DFT results

baddeleyite (ZrO2), H_i-O_i pair, charge -1
functional: r2SCAN
Q_Zr (Bader, single atom at r = 4.0 Å from the defect centre): 2.64 e
Q_O (Bader, single atom at r = 4.3 Å from the defect centre): -1.36 e